Computed values

* titanium molybdenum silicide TiMoSi₄ (space group C2/m, #12), (001)-oriented surface, 14.1 Å film: HSE03 (remark: doubtful: it includes the strain energy of another functional's geometry) surface energy per unit area 1.37 J/m²
* As₄CdGeIn₂(100) slab (space group I-42m, #121), 12.0 Å film: MACE-MPA-0+D3(BJ) (machine-learned potential) surface energy per unit area 0.95 J/m²
* intermetallic HfRuGa(10-10) slab (space group P-62m, #189), 12.1 Å film: r²SCAN surface energy per unit area 2.49 J/m²
* nickel bismuth selenide NiBiSe (space group P2₁3, #198), (001)-oriented surface, 12.3 Å film: LDA (remark: doubtful: it includes the strain energy of another functional's geometry) surface energy per unit area 0.70 J/m²
* intermetallic V₄Pd₅(001) slab (space group I4/mmm, #139), 3.7 Å film: HSE06 (remark: doubtful: it includes the strain energy of another functional's geometry) surface energy per unit area 1.70 J/m²
* lanthanum palladium phosphide La₂Pd₄P₃ (space group I-4m2, #119), (100)-oriented surface, 6.2 Å film: r²SCAN surface energy per unit area 1.40 J/m²
* potassium thallium bromide K₂TlBr₃ (space group Immm, #71), (010)-oriented surface, 6.5 Å film: r²SCAN surface energy per unit area 0.12 J/m²
* silver sulfide AgS₂ (space group Pa-3, #205), (001)-oriented surface, 9.2 Å film: LDA (remark: doubtful: it includes the strain energy of another functional's geometry) surface energy per unit area 0.47 J/m²
* molybdenum ruthenium silicide MoRu₃Si₂ (space group P4/mmm, #123), (101)-oriented surface, 11.0 Å film: r²SCAN surface energy per unit area 2.80 J/m²
* scandium nickel silicide Sc₂Ni₂Si (space group C2/c, #15), (010)-oriented surface, 7.5 Å film: MACE-MPA-0 (machine-learned potential) surface energy per unit area 1.58 J/m²
* yttrium oxide YO₂ (space group C2/m, #12), (010)-oriented surface, 5.6 Å film: HSE06 surface energy per unit area 1.43 J/m²
* intermetallic Co₄Pd(10-11) slab (space group P-3m1, #164), 8.8 Å film: BEEF-vdW (remark: doubtful: it includes the strain energy of another functional's geometry) surface energy per unit area 1.98 J/m²